First-principles data

compound  symmetry  case  functional  remark  result
a-InGaZnO (In:Ga:Zn = 1:1:4) with one O atom replaced by N  -  O site originally coordinated by two Ga at 1.85 and 1.85 Å and one Zn at 1.92 Å  HISS  a learned potential made the glass; not checked against measurements, and a related check on crystals missed; one site in one model  trap depth E_c − E_t (-/+) 1.25 eV; trap level E_t − E_v (-/+) 2.03 eV
the reaction CH3NCH* → CH3N* + CH* on Si-terminated Mo3Si(110)  -  -  RPBE//rev-vdW-DF2  not checked against measurements  reaction energy with each species adsorbed separately -0.20 eV
TiSi  Pnma  Al on Si's site  RPBE + defect scattering theory  not checked against measurements; only the initial slope, as a whole at.% may add far less  direction-averaged residual resistivity per atomic percent in the dilute limit 5.34 μΩ cm per at.%
low-density amorphous InGaZnO4 (4.75 g/cm³)  -  O atom (of a hydroxyl; neighbours Ga at 1.81 Å (which has 4 O), Zn at 1.96 Å (4 O); H at 1.034 Å; 1.03 Å from the defect) at interstitial H (charge +1; as a hydroxyl; nearest metals Ga at 2.2 Å, Zn at 2.3 Å, Zn at 2.4 Å, In at 3.1 Å and Ga at 3.1 Å)  r2SCAN with a full core hole  such values missed their lab check; a learned potential made the glass; includes a lasting rearrangement of the glass  change in oxygen K-edge X-ray absorption onset energy from that of the same atom without the defect 1.20 eV; shift in the center of gravity of the O K-edge absorption relative to the same atom without the defect 0.88 eV
interstitial H in amorphous In-Ga-Sn-O with an In:Ga:Sn atomic ratio of 4:1:1  -  E_F at CBM, ½H2 as reference state, 155-atom structure no. 1  HSE06 (relaxed in HSE06)  a learned potential made the glass; not checked against measurements  E_f at the most stable site (q = +1) -1.45 eV; ΔE_f(q = -1) at the lowest-energy site, with q = -1 limited to the hydride 1.13 eV; defect formation energy at the lowest-energy site (q = -1, OH beside two trapped electrons) -0.06 eV
(Al,Ta)-codoped HfO2 in the non-polar Pbcn phase, with Al on 3.12% and Ta on 3.12% of cation sites  -  fully relaxed Hf30AlTaO64 supercell, one special quasi-random structure  GGA-PBEsol  not checked against measurements  shortest pseudocubic lattice parameter 4.887 Å; middle pseudocubic lattice parameter 5.179 Å; largest of the three pseudocubic cell lengths 5.696 Å
dissociation of adsorbed CHCHCHC into adsorbed CCHCHC and an adsorbed H atom on Al-terminated γ-TiAl(110)  -  -  rev-vdW-DF2  not checked against measurements  reaction energy with each species adsorbed separately -0.34 eV
diamond-cubic germanium  -  In on a lattice site, 1×10²⁰ cm⁻³ of defects in the -1 charge state, neglecting phonon-carrier scattering  PBEsol (partly with r2SCAN force constants) + T-matrix and Boltzmann transport  the same calculation in r2SCAN missed its lab check on dopants that give free carriers; the host's gap nearly or wholly closes in this functional  lattice thermal conductivity reduction at room temperature 27 %; added lattice thermal resistivity Δ(1/κ_L) at room temperature 7.3 m K/kW
pair of neutral S and Nb atoms in vacuum  -  b = 0 trajectory on the lowest electronic state found, as a function of relative translational energy  scalar-relativistic CCSD(T)  not checked against measurements  r_min at 1000 eV 0.535 Å; r_min at 3000 eV 0.364 Å
GaN with 33.3% cation-site Sc doping in the layered-hexagonal (h-BN-type) phase, layers held planar  -  wz (0001) in-plane lattice, ε_∥ = +3%, 1 SQS, Ga32Sc16N48  GGA-PBEsol  not checked against measurements  total energy relative to the wurtzite-structure film 158.8 meV per formula unit
amorphous Al2O3 with 7.2 OH groups/nm²  -  O atom (bonded to C, and to Al of the surface) of intact adsorbed benzaldehyde, adsorption density 0.90 nm⁻²  r2SCAN on r2SCAN+rVV10 geometries  one small patch, and a learned potential made the glass; the surface is metastable, as it has a lower form; less sure, as electrons probably drifted into a level that the hole pulls down  QTAIM charge of O in the presence of the core hole, including the hole's charge -0.75 e; adsorbate Bader electron gain in the core-hole state (overstates charge transfer) 0.18
aluminum nitride (AlN)  No. 186  N recoil, WZ, PKA coordinated by 4 Al, 192 atoms, 0 K, [0.19 0.81 -1 0.17] recoil, 14° to a PKA→bonded neighbor vector, impact parameter b = 0.4 Å for Al 1.8 Å downrange, single run, E_PKA = 61.6 eV  RPBE on r2SCAN geometries  not checked against measurements  highest potential energy of any trajectory frame, referenced to the ideal crystal 42.96 eV